According to B2GP-PLYP-D3(BJ)//ωB97X-D3(BJ), the gas-phase dissociative ionization e⁻ + GeMe3(CH2tBu) → GeMe3 + CH2tBu⁺ (rearranged) + 2 e⁻ (remark: not checked against measurements) has a thermodynamic energy threshold E_thr at 0 K of 9.76 eV. At the scalar-relativistic CCSD(T) level, an isolated neutral Be–Ar atom pair (most stable electronic state found within the spin-unrestricted approach) (remark: unlike r2SCAN's) shows an excess of α over β electrons at an interatomic distance of 0.7 Å of 0.00. At the LAK on r2SCAN geometries level, an O atom (bonded to 3 Ga; 3.61 Å from the defect) at interstitial H (charge -1; as a hydroxyl; nearest metals In at 2.6 Å, In at 2.6 Å, Ga at 2.7 Å, Ga at 2.8 Å and In at 2.8 Å) in a-InGaZnO4 (low density, 5.24 g/cc) (remark: such values missed their lab check; a learned potential made the glass; metals trap two of the electrons, and in HSE06 such forms are almost never as stable as charge +1) shows a nuclear quadrupole coupling constant C_Q of ¹⁷O of 4.24 MHz. According to HSE06-D3(BJ)//r2SCAN+rVV10, the reaction O-H* + Ru(EtCp)2 → O-Ru(EtCp)* + EtCpH (Ru(EtCp)2 = bis(ethylcyclopentadienyl)ruthenium) at a full inhibitor layer of butanal (bound by butanal + H* → C4H9O*; 3.0 per nm²) on hydroxylated monoclinic ZrO2(-111), with 4.5 bridging OH per nm² (1.33 nm² cell) (remark: not checked against measurements; from a constrained structure, not a true saddle) has a saddle-point energy relative to the isolated reactants of 3.38 eV, an Ea from the adsorbed state of 4.14 eV and an increase in TS energy caused by the inhibitor, relative to the uninhibited surface, each at its best site of 2.60 eV. According to transition-state theory on rev-vdW-DF2//r2SCAN+rVV10, the reaction BuPO3H2 → O2P(OH)Bu* + H* (by O-H scission; BuPO3H2 = butylphosphonic acid) on amorphous Al2O3 with 7.2 OH per nm² (1.11 nm² cell, gas at 10 Pa) (remark: this method missed its lab check on sticking probabilities; one patch of a glass that a learned potential made; other bonds change too; the product can fall back, so it assumes a further step that takes 1 s; the slab has a lower form; with estimated vibrations) has a log10 of the net rate per site in s⁻¹ at 150 °C, for this reaction in the absence of competing ones of -2.1, a log10 of the net rate per site in s⁻¹ at 250 °C, for this reaction in the absence of competing ones of -1.3, a log10 of the net rate per site in s⁻¹ at 350 °C, for this reaction in the absence of competing ones of -0.8 and a log10 of the net rate per site in s⁻¹ at 450 °C, for this reaction in the absence of competing ones of -1.8. According to r2SCAN+rVV10, a freestanding Hf0.5Zr0.5O2 membrane with (101) faces and 8 cation layers, derived from the polar oIII polymorph (Pca2_1) (c-axis polarization, plane-by-plane Hf/Zr alternation, top and bottom each with 1 NH in place of O per 37 Å² cell) (remark: not checked against measurements) has an average cation–NH bond length for 3-fold coordinated NH on the positive polar surface of 2.28 Å, a mean Bader charge of μ_3-NH on the face at the positive end of the polarization of -1.19 e, a mean cation–O bond length for 2-coordinate O on the positively polarized surface of 2.00 Å, a mean Bader charge of 2-coordinate oxygen at the positively polarised face of -1.26 e, a mean cation–O bond length for 3-coordinate O on the positively polarized surface of 2.12 Å and a mean Bader charge of 3-coordinate oxygen at the positively polarised face of -1.32 e. According to rev-vdW-DF2, NH2NH on F/Ir(111) at an F precoverage of 11.6 atoms/nm² (in-plane cell area 1.03 nm²) has a net QTAIM charge on the adsorbate of 0.15 e, a change in work function due to adsorption of -0.90 eV and a highest harmonic wavenumber of the adsorbate of 3223 1/cm. At the transition-state theory on r2SCAN+rVV10 level, the reaction aniline → C6H6N* + H* (by C-H scission) on Ta (110), bare (1.23 nm² slab cell, gas phase at 10 Pa) (remark: this method missed its lab check on sticking probabilities) shows a log10 of the net rate per site in s⁻¹ at 150 °C, for this reaction in the absence of competing ones of 4.4, a log10 of the net rate per site in s⁻¹ at 250 °C, for this reaction in the absence of competing ones of 4.4, a log10 of the net rate per site in s⁻¹ at 350 °C, for this reaction in the absence of competing ones of 4.3 and a log10 of the net rate per site in s⁻¹ at 450 °C, for this reaction in the absence of competing ones of 4.3.